DFT results

Task: estimate the revM11 result for GaHg2AgSe4 in I-42m, #121.
Answer: calculated E_g 4.6 eV

Q: What does DFT (PBEsol) give for TiRuIrPt in Pmmm?
A: The D(E) averaged from about 0.2 eV below to about 0.2 eV above E_F is 0.777 states/eV per atom, the mean magnitude of the group velocity on the Fermi surface is 4.412 10⁵ m/s, the Hill shear modulus is 172.2 GPa, the aggregate Young's modulus Y (VRH) is 432.2 GPa, the direction-averaged Drude plasma frequency is 5.859 eV and the orientationally averaged ρλ figure of merit is 7.414 10⁻¹⁶ Ω m².

Task: estimate the r2SCAN meta-GGA result for Ag2TiSb in P4/mmm, #123.
Answer: ab-plane electron-phonon resistivity at room temperature 18.88 micro-ohm cm, e-ph resistivity at room temperature (I ∥ c) 66.15 micro-ohm cm, electron-phonon mass enhancement parameter λ 0.243 and electronic mean free path at room temperature 6.711 nm

Task: estimate the HSE06 hybrid DFT result for AlIn3O6 in R3, #146.
Answer: E_f -1.9 eV atom⁻¹

Task: estimate the r2SCAN meta-GGA result for VZrHf2N4 in Pmm2, #25 (constrained to the Hf2ZrTaN4 lattice).
Answer: electron-phonon mass enhancement parameter λ 0.849 and electronic mean free path at room temperature 1.970 nm

Q: What does r2SCAN meta-GGA give for KCsH2Cl4 in I422, #97?
A: The volume is 27 Å³ per atom.

Task: estimate the DFT (PBEsol) result for Mg2BN2Br in C2/c, #15.
Answer: lowest ω_opt(Γ) (< 0 if imaginary) 58.18 cm-1, ⟨ε_∞⟩ 3.810 and zero-frequency electronic refractive index (directional average) 1.952

Q: What does rVV10 give for Hf2MoSb in P4/mmm?
A: The E_f is -0.2 eV atom⁻¹.